First-principles data

RPBE//rev-vdW-DF2 gives the reaction Rh(cod)* → Rh(cyclo[CCH2CH2CHCHCH2CH2CH])* + H* on Rh(211) (cod: 1,5-cyclooctadiene) an intrinsic activation energy of the surface step, from the adsorbed reactant of 0.30 eV.
scalar-relativistic MP2 gives an isolated neutral C–K atom pair (lowest state found, referenced to the free atoms) (remark: not checked against measurements) a V(r = 0.35 Å) of 791.1 eV, a V(r = 0.4 Å) of 570.2 eV, a V(r = 0.45 Å) of 426.4 eV, a V(r = 0.5 Å) of 328.9 eV, a V(r = 0.6 Å) of 204.1 eV and a V(r = 0.7 Å) of 123.6 eV.